r²SCAN+rVV10 run on Cu2SiTe2Se (Cmc21) finished: modulus of rigidity (G) = 29 GPa, Young's modulus = 75 GPa
PBEsol run on tetragonal Al5ScTi2 (P4/mmm) finished: formation energy = -0.4 eV per atom
HSE06, intrinsic part, bands filled at 300 K run on zinc-blende gallium bismide finished: HSE06 SHC = -5 ħ/e S/cm, σSH (HSE06, spin ∥ spin current) = 0 ħ/e S/cm
r2SCAN run on orthorhombic Cu2RbS4V (Ama2) finished: lattice thermal conductivity along the a axis at 300 K from the Boltzmann transport equation with r2SCAN = 0.71 W/m·K, lattice contribution to the thermal conductivity along b at 300 K (Boltzmann transport, r2SCAN meta-GGA) = 0.35 W/m·K, κph ∥ c (300 K, BTE, r2SCAN) = 1.31 W/m·K, phonon mean free path at 50% cumulative lattice thermal conductivity at 300 K (BTE, r2SCAN) = 12.7 nm, average lattice thermal conductivity κL at 300 K without isotope scattering (Boltzmann transport equation, r2SCAN) = 0.80 W/m·K, four-phonon scattering rate of heat-carrying phonons normalized to their total rate at 300 K (Boltzmann equation, r2SCAN functional) = 25.0 %
r2SCAN run on orthorhombic Ir2Mg3P2 (0 0 1) surface (Immm) finished: surface energy γ = 0.7 J m⁻²
G0W0 from r²SCAN run on orthorhombic Ca2HgTl (Amm2), start: r²SCAN finished: G0W0 quasiparticle lifetime of electrons 2 eV above the Fermi level = 5.6 fs, λ_IMFP of electrons at an energy of 2 eV (G0W0) = 2.5 nm, G0W0 quasiparticle lifetime of holes 2 eV below the Fermi level = 2.1 fs, inelastic mean free path (IMFP) of 2 eV holes from G₀W₀ = 1.4 nm, λ_IMFP of electrons at an energy of 5 eV (G0W0) = 0.4 nm
AMSET without the carriers' screening of phonons (r²SCAN's bands fitted to HSE06's, with spin-orbit coupling) run on tetragonal Ba2ClInO3 (P4/nmm), temperature: 600, bands: hse06, carriers: holes, doping: 19 finished: thermoelectric power from AMSET for 10¹⁹ holes/cm³ at 600 K = 391 uV/K, maximum p-type power factor at 600 K from AMSET = 1.7 μW/(cm K²), maximum p-type power factor along the best axis at 600 K from AMSET = 2.5 μW/(cm K²), p-type power factor anisotropy at 600 K (AMSET, best-axis peak over worst-axis value at the same doping) = 1000, peak p-type ZT at 600 K with an assumed lattice thermal conductivity = 0.09
r2SCAN run on tetragonal CoFe8 (0 0 1) surface (I4/mmm) finished: surface energy γ = 2.5 J m⁻²
r2SCAN run on LaGeS3 (P21/c), (100) surface finished: surface energy γ = 0.4 J m⁻²
r²SCAN, with independent particles run on BaRh2 (Fd-3m) finished: k_film(365 nm) = 2.40, index of refraction of the film at 365 nm = 2.78
r²SCAN+rVV10 run on monoclinic Se6Ta2V (C2/m) finished: formation energy = -0.9 eV per atom
r2SCAN run on orthorhombic sodium perchlorate (Pnma) finished: theoretical density = 2.66 g/cm^3, energy above the convex hull of competing phases = 103 meV atom⁻¹, atomisation energy per atom = 2.88 eV per atom [observed: NaClO4 (Cmcm): density = 2530 kg/m³, cohesive energy = 2.818 eV per atom]
HSE06 run on orthorhombic K2PdTe2 (Immm) finished: lattice thermal conductivity κa at 300 K (Boltzmann transport, HSE06 hybrid functional) = 2.80 W/m·K, lattice thermal conductivity along the b axis at 300 K from the Boltzmann transport equation with HSE06 = 0.76 W/m·K, HSE06 lattice thermal conductivity κ_lat in the c direction at 300 K from the phonon Boltzmann equation = 0.78 W/m·K, Λ at κ_cum/κL = 0.5 (HSE06 phonon BTE, 300 K) = 17.9 nm, orientation-averaged phonon thermal conductivity at 300 K excluding phonon-isotope scattering (BTE with the HSE06 hybrid functional) = 1.46 W/m·K, HSE06-BTE ratio of four-phonon to total scattering for heat-conducting modes at T = 300 K = 13.7 %
TASK run on InSiO3 (P-31m) finished: calculated smallest vertical gap minus fundamental gap at the TASK level = 0.00 eV
r²SCAN+rVV10 run on orthorhombic CuGe4Hf2 (0 1 0) surface (Cmcm) finished: surface energy γ = 1.6 J m⁻²
Boltzmann equation in the hybrid HSE06 run on CuZn2V2O8 (P-1) (remark: without scattering by spins) finished: κL anisotropy (max/min) at 300 K from the HSE06 phonon BTE = 1.97, min. principal κL (300 K, BTE, HSE06) = 3.62 W/m·K, average lattice thermal conductivity at 300 K (HSE06) = 5.52 W/m·K
r²SCAN+rVV10 run on scheelite-type zirconium(IV) silicate (0 0 1) surface finished: valence band maximum below the vacuum level = 7.7 eV
r²SCAN+rVV10 run on tetragonal Ag2GeMgSe4 (I-4) finished: magnetic moment = 0.0 μB per atom
Boltzmann equation in r²SCAN+rVV10 run on tetragonal AgHg2InTe4 (I-42m) finished: r2SCAN BTE coherent share of κ_lat at 300 K = 12.47 %, mean relative phonon linewidth at 300 K (BTE, r2SCAN) = 5.64 %
r²SCAN with independent particles and HSE06's gap, where absorption reaches 1 per μm run on rhodochrosite (manganous carbonate) (remark: by direct transitions alone, 0.17 eV above the indirect gap) finished: photon energy at α = 1 × 10⁴ cm⁻¹ = 5.54 eV
r²SCAN+rVV10, with independent particles run on orthorhombic GeTe4Y (Cmc2_1) finished: k_film(248 nm) = 2.46, index of refraction of the film at 248 nm = 2.27
r²SCAN+rVV10 run on tetragonal LiSe4Zn3 (1 0 0) surface (I-42m) finished: surface energy γ = 0.3 J m⁻²
r2SCAN run on monoclinic gadolinium orthosilicate (remark: the magnetic order is undecided) finished: magnetic moment = 0.0 μB per atom
r2SCAN run on monoclinic NiO6Rh3 (P2/m) finished: formation energy = -0.9 eV per atom